[transition-state theory on optB88-vdW//r2SCAN+rVV10] clean Ru(0001) surface, reaction C8H18O3P* + H2O → OctPO3H2 + OH* at a full inhibitor layer of octylphosphonic acid (bound by OctPO3H2 → PC8H18O3* + ½ H2; 5.7 per nm²), 1.57 nm² cell, gas at 10 Pa (remark: r2SCAN+rVV10 missed its lab check on layers' densities and losses; a higher saddle may lie on the way; other bonds change too): log10 of the reverse rate constant in s⁻¹ (250 °C) = 12.1, log10 of the reaction probability per collision (250 °C) = -25.8
[transition-state theory on optB88-vdW//r2SCAN+rVV10] clean Cu(100) surface, reaction MoCl5 → MoCl4* + Cl* at a full inhibitor layer of (dimethylamino)trimethylsilane (bound by SiMe3(NMe2) → SiC5H14N* + ½ H2; 2.0 per nm²), 1.01 nm² cell, gas at 10 Pa (remark: not checked against measurements; an unconfirmed saddle; with estimated vibrations): log10 of the reverse rate constant in s⁻¹ (400 °C) = 8.2, log10 of the reaction probability per collision (400 °C) = -1.0
[transition-state theory on r2SCAN+rVV10] TiN(111) with θ(O) = 1 at the next N sites and θ(H) = 1/3 on top of the O, reaction O-H* + Mo(cht)(CO)3 → O-Mo(CO)3(cht·H)* (Mo(cht)(CO)3 = tricarbonyl(cycloheptatriene)molybdenum), 0.93 nm² cell, gas at 10 Pa (remark: this method missed its lab check on sticking probabilities; a higher saddle may lie on the way; a lower path may exist; a structure isn't fully relaxed; crowded by its periodic images): log10 of the reverse rate constant in s⁻¹ (250 °C) = 4.9
[transition-state theory on optB88-vdW//r2SCAN+rVV10] bare Mo(110), reaction MoF6 → MoF6* (between the inhibitors) at a full inhibitor layer of trimethoxy(propyl)silane (bound by Si(nPr)(OMe)3 → SiC5H13O2* + CH2O* + ½ H2; 2.0 per nm²), 1.54 nm² cell, gas at 10 Pa (remark: not checked against measurements; from a constrained structure, not a true saddle; other bonds change too; the top may be a constrained point on the way into the layer; with estimated vibrations): log10 of the reverse rate constant in s⁻¹ (400 °C) = -0.9